[r2SCAN] Ba4O3 in R-3m, #166: net moment = 0.00 μB/atom
[r2SCAN] La3SiO2N3 in Fmm2, (113) surface: surface energy = 1.34 J/m2
[r2SCAN] Rb16K7PbRh8Cl48 in Cm, #8: bulk modulus = 10 GPa
[HSE06] K2NiF4-type Ca2GeO4: theoretical least direct gap = 5.64 eV, theoretical band gap with spin-orbit coupling = 5.11 eV, density = 4.42 g/cm³, energy above competing phases = 133 meV/atom; vs experiment: density 4.42 g/cm³ (K2NiF4 type, 298 K, X-ray density, X-ray powder diffraction)
[r2SCAN] C15 ScAl2: volume = 18.0 Å³/atom
[r²SCAN+rVV10] ordered RuSe0.5S1.5 in P21, #4: volume = 15.5 Å³/atom
[r2SCAN] Bi3Cd5O12 in R-3, #148: bulk modulus = 117 GPa
[r2SCAN] La2IrO6 in P212121, #19: volume = 14.7 Å³/atom